Simulation summary

GaAlN2 (Pm, #6) by PBE => volume 11.2 A^3/atom
In3GaPAs3 (Pmm2), -3% biaxial strain in the (001) plane by PBEsol => volume 25.3 A^3/atom